Q: What does HSE06 give for an O vacancy near the interface of orthorhombic Hf0.5Zr0.5O2(100) on amorphous SiO2 (3.0 Å into the amorphous SiO2 from interface 1, at a site bonded to 2 Si) (remark: one site in one model; this method missed its lab check; includes rebonding)?
A: The 1D configuration coordinate offset ΔQ, charge states +2/0 is 14.4 amu^½ Å.

Q: What does DD-r2SCAN give for the nitrogen-vacancy pair (N_{O}–V_{O}) in InGaZnO4 (space group P2/m) (cation-ordered cell, pair of O sites: 2 Ga + 2 Zn neighbours, average bond length 1.99 Å, and 2 Ga + 2 Zn neighbours, average bond length 1.99 Å, M = 1 μB at charge +2, M = 0 μB at charge +1, metastable structure in charge state +2) (remark: the pair isn't bound at some charges)?
A: The mass-weighted lattice relaxation ΔQ between the +2 and +1 charge states is 2.81 amu^½ Å and the peak atomic displacement for the +2/+1 charge-state pair is 0.15 angstrom.